Simulation summary

Crystal & Theory & Remark & Reaction energy (each species adsorbed separately) [eV] \\
\hline
reaction Ir(MeCp)* + O* → Ir(cyclo[C(CH2)CHCHCHCH])* + OH* on Ir(100) & RPBE//rev-vdW-DF2 & this method puts whole depositions too far uphill; an adsorbate's ring lies on the surface, and has nearly left its metal & 0.21 \\
dissociation of adsorbed PH into adsorbed H and P on Rh(100) & optB88-vdW//rev-vdW-DF2 & not checked against measurements & -0.39 \\